Simulation summary

Calculations on Cs4GaNbBr12 (R-3m, rhombohedral) (+1% uniaxial strain along [1-100]) with PET-OMAD-S (machine-learned potential) yield a volume of 34.1 Å³ per atom.